DFT results

GGA-PBEsol predicts that Ge_Si (next to 6 Cu and 3 Mg) in CuMgSi (P31m, trigonal) (1/9 substitution) has a density of electronic states g(E) within roughly 0.4 eV on either side of the Fermi level of 0.384 states/eV per atom.
DD-PBE0 predicts that a substitutional Re impurity at the Sn site in Ruddlesden-Popper barium orthostannate (substitution level 1/5) has a computed E_LUMO − E_HOMO of 3.223 eV and a M_tot per cell of 3 μB.
r²SCAN predicts that the (112̄0) facet of Y₄LaSe₅ (R3̄m, rhombohedral) (film thickness 4.0 Å) has a specific surface energy of 0.9 J m⁻².
DSH predicts that pyrochlore Nb₂Ca₂O₇ has a computed widest DOS gap near the Fermi level EF of 3.677 eV and a computed E_LUMO − E_HOMO of 3.677 eV. Experimentally, Nb2Ca2O7 (phase not stated) has a band gap of 4.3 eV (powder).
r²SCAN predicts that the (010) facet of Sn₂SrTe₃ (C2/m, monoclinic) (film thickness 20.5 Å) has a specific surface energy of 0.4 J m⁻².
GGA-PBEsol gives the (100) facet of CoTiGeSi (Pmn2₁, orthorhombic) (film thickness 5.7 Å) a density of electronic states g(E) within roughly 0.2 eV on either side of the Fermi level of 0.800 states/eV per atom.
r²SCAN gives the (112̄0) facet of RhTiGe (P6₃/mmc, hexagonal) (film thickness 8.6 Å) a work function of 4.5 eV.
GGA-PBEsol gives the (101̄0) facet of GaMg₂ (R32, rhombohedral) (film thickness 6.2 Å) a density of electronic states g(E) within roughly 0.2 eV on either side of the Fermi level of 0.445 states/eV per atom.